α-quartz SiO2(0001) with 9.7 geminal silanols per nm², recoil ejection of Si(OH)2 from the surface, kick along the outward normal to the group Si(OH)2 as a whole, which has 2 Si-O bonds to the surface and whose Si lies 1.00 Å below the highest atom, 1.44 nm² cell at 0 K, one trajectory after a recoil of 17.04 eV
functional: r2SCAN molecular dynamics
remark: may be off, as the trajectory didn't conserve energy well
out-of-plane translational kinetic energy of the Si(OH)2 group at time 7.45 fs: 14.31 eV
out-of-plane translational kinetic energy of the Si(OH)2 group at time 16.48 fs: 9.35 eV
out-of-plane translational kinetic energy of the Si(OH)2 group at time 26.6 fs: 5.03 eV
out-of-plane translational kinetic energy of the Si(OH)2 group at time 42.45 fs: 1.42 eV
out-of-plane translational kinetic energy of the Si(OH)2 group at time 72.28 fs: 0.44 eV
out-of-plane translational kinetic energy of the Si(OH)2 group at time 119.58 fs: 0.18 eV